{"formula": "cubic C", "sg": "Fd-3m", "case": "substitutional Ir (Ir_C), charge state -1", "xc": "HSE06", "remark": "from a small supercell, whose images affect the defect strongly", "distance from Ir to C (the nearest C) [Å]": 1.82, "distance from Ir to C (the 2nd to 4th nearest C) [Å]": 1.86}